First-principles data

| compound | space group | case | method | remark | result |
|---|---|---|---|---|---|
| reaction of adsorbed cyclo[CCCH2CH2CCHCH2CH] with adsorbed O to adsorbed cyclo[CCCH2CH2CCCH2CH] and OH on Ru(0001) | - | - | RPBE//rev-vdW-DF2 | not checked against measurements | reaction energy E_rxn, non-interacting separate adsorbates 0.35 eV |
| Ir | Fm-3m | Al-H pair (Al on Ir's site and interstitial H), 108-site supercell, 4.30 Å apart, sharing 1 host neighbour, H beside 6 Ir | RPBE on rescaled r2SCAN geometries | not checked against measurements | binding energy (positive for attraction) 0.022 eV |
| a-Al2O3 (7.2 OH/nm²) | - | reaction O-H* + MoO2Cl2 → O-MoO2Cl* + HCl at a full inhibitor layer of 1-octanethiol (bound by OctSH + OH* → C8H17S* + H2O; 4.5 per nm²), less one molecule per cell,, 1.11 nm² cell, gas at 10 Pa | transition-state theory on r2SCAN+rVV10 | not checked against measurements; one patch of a glass that a learned potential made; the slab has a lower form; with estimated vibrations | log10 of the prefactor of the reaction from the adsorbed state in s⁻¹ at 400 °C 13.2; log10(k/s⁻¹) from the adsorbed state at 400 °C 6.5 |
| adsorbate-free Rh(111) | - | Ru atom (in O3Ru; bonded to 3 O, and to Rh of the surface) of reacted RuO4 (split into O3Ru (on Rh) and O (on Rh)), coverage 1.01 per nm² | r2SCAN on r2SCAN+rVV10 geometries | other products may be lower | Ru Bader charge (ground state) 1.44 e; QTAIM charge of Ru in the presence of the core hole, including the hole's charge 1.02 e; Bader electron gain ΔN of the adsorbate in response to core ionization (overestimates the transferred charge) 1.13 |
| oxygen vacancy in amorphous indium–gallium oxide (In:Ga atomic ratio 3:1) | - | 180-atom sample no. 7 | HISS | a learned potential made the glass; not checked against measurements | percolation barrier for migration, referenced to the deepest site, charge +2 1.72 eV |
| gas-phase reaction GeH3F → GeH2 + HF | - | - | transition-state theory on PBE0-D3(BJ) | not checked against measurements | log10 of the first-order rate coefficient at the high-pressure limit, in s⁻¹, at 200 °C -13.3; log10 of the first-order rate coefficient at the high-pressure limit, in s⁻¹, at 300 °C -8.5; log10 of the first-order rate coefficient at the high-pressure limit, in s⁻¹, at 400 °C -5.1 |
| α-cristobalite SiO2(101) with 4.9 single Si-OH groups per nm² | - | reaction O-H* + AlMe2Cl → O-AlMeCl* + CH4 (first ligand exchange), 1.63 nm² cell | transition-state theory on r2SCAN+rVV10 | this method missed its lab check on barriers | log10 of the rate constant in s⁻¹ from the adsorbed state at 100 °C 5.7; log10 of the rate constant in s⁻¹ from the adsorbed state at 200 °C 7.4; log10 of the rate constant in s⁻¹ from the adsorbed state at 300 °C 8.4; log10 of the rate constant in s⁻¹ from the adsorbed state at 400 °C 9.2 |
| Ce-doped InGaZnO4 (R3m, 11.1% of Ga sites substituted, 1.4×10²¹ cm⁻³) | - | crystal with Ga and Zn in separate layers, periodic array of neutral dopants, at the undoped r2SCAN lattice, no spin-orbit coupling | LAK on r2SCAN geometries | not checked against measurements; dopant states pin the Fermi level, so the carrier count is an estimate | VBM energy of the doped crystal relative to the pristine VBM, after alignment at the host cores 0.005 eV; unfolded weight at the valence band edge Ev 94 %; cerium character of the valence band edge 0.2 %; difference in valence band edge energy between spin channels (minority minus majority) 0.003 eV; shift of the conduction band minimum on doping, referenced to the host atomic cores 0.118 eV; unfolded spectral weight of the conduction band minimum 76 % |
| Zr at the Σ3 (111)[1-10] symmetric tilt grain boundary of bcc Mo | - | one solute atom per 0.69 nm² | RPBE | the same calculation in r2SCAN missed its lab check | segregation energy at the most stable site, relative to a substitutional site in bulk Mo (negative = favorable segregation) -0.49 eV |
| amorphous In-Ga-Zn oxide (In:Ga:Zn = 4:2:3) | - | H atom (of a hydroxyl; nearest O at 0.994 and 1.71 Å; its O has Zn at 2.09 Å (which has 5 O), In at 2.18 Å (6 O), In at 2.34 Å (6 O)) at interstitial H (charge +1; as a hydroxyl; nearest metals Zn at 2.3 Å, In at 2.6 Å, In at 2.6 Å, Zn at 2.6 Å and In at 3.0 Å) | r²SCAN | such values missed their lab check, which had only other elements; a learned potential made the glass; the structure isn't a minimum in HSE06; includes a lasting rearrangement of the glass | ²H quadrupole coupling C_Q (eQV_zz/h) 0.208 MHz; asymmetry parameter η of the electric field gradient tensor 0.06 |
| beta-Si3N4 | - | Os dopant on a Si site, net spin 2 μB at charge -4 and 1 μB at charge -5, in a metastable form at charge -5 | HSE06 | one charge is never the lowest (negative U); the spin is unsure; an unsure charge correction; such barriers missed their lab check, and real ones can be far lower | height of the crossing point above the initial-state minimum in the configuration coordinate diagram, electron capture at q = -4 0.09 eV; electron capture barrier from Marcus theory (initial charge state -4) 0.06 eV |
| InF3(01-12) | - | ligand transfer F* + HCl → Cl* + HF, which hands Cl to a top In atom (originally bonded to 6 F), 1.17 nm² cell | r2SCAN+rVV10 | - | interatomic Cl-In distance in the activated complex (bond made by the reaction) 2.81 Å; interatomic H-F distance in the activated complex (bond made by the reaction) 1.67 Å; r(H-Cl) at the TS, bond broken 1.31 Å; F–In distance at the saddle point, shorter of two bonds broken by the reaction 2.07 Å; F-In distance at the transition state, a bond that the reaction breaks, longer of two 2.41 Å; lower bound on the barrier's imaginary frequency along the reaction coordinate at the transition state 74 cm-1 |
| Zr(NMe2)4 adsorbed on Si(100)-(2×1), with one H on each dimer atom | - | coverage 0.85 per nm², intact | HSE06-D3//r2SCAN+rVV10 | not checked against measurements | Ead (negative values indicate attraction to the surface) -0.82 eV |
| GaInZnO4 | R3m | Hf dopant on a Zn site, ordered model, charge +2, no free-carrier scattering, 1e20 defects/cm³, averaged over directions | PBEsol (partly with r2SCAN force constants) + T-matrix and Boltzmann transport | the same calculation in r2SCAN missed its lab check on dopants that give free carriers; the real, disordered material conducts heat much less well | LTC at 300 K with the defect modelled solely by its mass difference ΔM 18.4 W/(m·K) |
| vapor-phase Ba(OH)2 splitting into neutral Ba(OH) and OH fragments | - | - | r2SCAN-D4//ωB97X-D3(BJ) | not checked against measurements | bond dissociation energy at 0 K 4.43 eV |
| H-doped SnO2 (P42/mnm, 2.08% of O sites substituted, 1.1×10²¹ cm⁻³) | - | periodic array of neutral dopants, at the undoped r2SCAN lattice, no spin-orbit coupling | LAK on r2SCAN geometries | not checked against measurements | VBM energy of the doped crystal relative to the pristine VBM, after alignment at the host cores -0.050 eV; unfolded weight at the valence band edge Ev 95 %; hydrogen character of the valence band edge 0.0 %; shift of the conduction band minimum on doping, referenced to the host atomic cores 0.198 eV; unfolded spectral weight of the conduction band minimum 94 %; percentage contribution of hydrogen to the conduction band minimum (CBM) 1.9 % |